Task: estimate the r2SCAN meta-GGA result for a Ga atom (bonded to 5 O at 1.88 to 2.09 Å) in low-density amorphous InGaZnO4 (5.24 g/cm³) (pristine, quenched model 1) (remark: such values missed their lab check; a learned potential made the glass; the sign means little, as η is near 1).
Answer: quadrupole coupling C_Q of ⁷¹Ga 26.0 MHz and field-gradient asymmetry η 0.93